First-principles data

CuAu-ordered Ga2PAs [P-4m2] (+1.6% biaxial strain in the (001) plane) was studied in DFT (PBE), where its lattice strain perpendicular to the (001) planes equals -1.348 %.
Within SevenNet-l3i5 (machine-learned potential), BiGaO3 [R-3c] is found to have a lowest zone-center optical phonon frequency (negative if imaginary) of -134.2 cm^-1.